First-principles data

Crystal, Symmetry, Case, Functional, Result, expt.
In5BAs6, Pm, +2% biaxial strain in the (001) plane, r2SCAN, reflectivity R(λ = 589 nm) 37.22 %; refractive index at a wavelength of 589 nm 3.735; imaginary refractive index (589 nm) 1.173; refractive index at a wavelength of 193 nm 1.203; imaginary refractive index (193 nm) 2.435, -
RhZrHf4, No. 123, +0.5% [001] uniaxial strain, r2SCAN, reflectivity R(λ = 589 nm) 49.80 %; refractive index at a wavelength of 589 nm 3.057; imaginary refractive index (589 nm) 2.810; refractive index at a wavelength of 193 nm 1.482; imaginary refractive index (193 nm) 2.173, -
AlGa4InN6, No. 143, "uniaxial strain ∥ [0001]: -1.5%, transverse dimensions constant", HSE06+BSE, reflectivity R(λ = 589 nm) 17.95 %; refractive index at a wavelength of 589 nm 2.470, -
ordered V3Ge0.5Si0.5, No. 200, at 6 GPa, r2SCAN+rVV10, reflectivity R(λ = 589 nm) 60.21 %; refractive index at a wavelength of 589 nm 3.936; imaginary refractive index (589 nm) 3.900; refractive index at a wavelength of 193 nm 1.792; imaginary refractive index (193 nm) 2.178, -
NiAg8, I4/mmm, -, SG4, reflectivity R(λ = 589 nm) 82.13 %; refractive index at a wavelength of 589 nm 0.886; imaginary refractive index (589 nm) 4.033; refractive index at a wavelength of 193 nm 0.952; imaginary refractive index (193 nm) 1.369, -
ordered W0.5Mo0.5Pd2, No. 123, -, MVS, reflectivity R(λ = 589 nm) 64.13 %; refractive index at a wavelength of 589 nm 2.358; imaginary refractive index (589 nm) 3.876; refractive index at a wavelength of 193 nm 0.973; imaginary refractive index (193 nm) 2.413, -
Rh4CuAl5, P4/mmm, -, MGGAC, reflectivity R(λ = 589 nm) 54.20 %; refractive index at a wavelength of 589 nm 2.324; imaginary refractive index (589 nm) 3.041; refractive index at a wavelength of 193 nm 2.196; imaginary refractive index (193 nm) 1.857, -
In5GaAs3Sb3, Pmm2, +1.5% biaxial strain in the (100) plane, mBEEF, reflectivity R(λ = 589 nm) 39.89 %; refractive index at a wavelength of 589 nm 3.855; refractive index at a wavelength of 193 nm 0.913; imaginary refractive index (193 nm) 2.135, -
4H-ZnS, -, "+1% equibiaxial strain in (11-20), other strain components zero", G0W0+BSE, reflectivity R(λ = 589 nm) 19.31 %; refractive index at a wavelength of 589 nm 2.568, "unstrained ZnS (phase not stated): refractive index 2.35 (nominal, over 0.4-20 um)"
1T-SiTe2, No. 164, -, mBEEF, reflectivity R(λ = 589 nm) 37.11 %; refractive index at a wavelength of 589 nm 3.715; imaginary refractive index (589 nm) 1.182; refractive index at a wavelength of 193 nm 1.376; imaginary refractive index (193 nm) 2.222, -
VTaTi2N2, No. 99, -, PBEsol, reflectivity R(λ = 589 nm) 53.74 %; refractive index at a wavelength of 589 nm 2.874; refractive index at a wavelength of 193 nm 1.569, -
Zn3Pb3S2Te4, No. 99, -, PBEsol, reflectivity R(λ = 589 nm) 50.15 %; refractive index at a wavelength of 589 nm 4.516; imaginary refractive index (589 nm) 2.410; refractive index at a wavelength of 193 nm 1.190; imaginary refractive index (193 nm) 2.003, -
GaHfB4, No. 71, constrained to the AlGaB4 lattice, r2SCAN, reflectivity R(λ = 589 nm) 52.00 %; refractive index at a wavelength of 589 nm 2.988; imaginary refractive index (589 nm) 2.999; refractive index at a wavelength of 193 nm 1.949; imaginary refractive index (193 nm) 2.357, -
ordered CdSnS0.5Te1.5, No. 99, constrained to the Pb2Sn2STe3 lattice, LAK, reflectivity R(λ = 589 nm) 42.00 %; refractive index at a wavelength of 589 nm 3.430; refractive index at a wavelength of 193 nm 1.160; imaginary refractive index (193 nm) 1.583, -
BiCu3Te4, No. 215, -, PBEsol, reflectivity R(λ = 589 nm) 38.90 %; refractive index at a wavelength of 589 nm 2.943; imaginary refractive index (589 nm) 1.929; refractive index at a wavelength of 193 nm 1.438; imaginary refractive index (193 nm) 1.837, -
AuRuTi4, No. 123, +3.6% [001] uniaxial strain, PBEsol, reflectivity R(λ = 589 nm) 60.24 %; refractive index at a wavelength of 589 nm 3.707; imaginary refractive index (589 nm) 3.891; refractive index at a wavelength of 193 nm 1.136; imaginary refractive index (193 nm) 2.391, -